Computed values

Compound  Symmetry  Theory  Cell volume per atom [Å^3/atom]
rhombohedral Al2GaSb3  R3  PET-OMAD-S (machine-learned potential)  29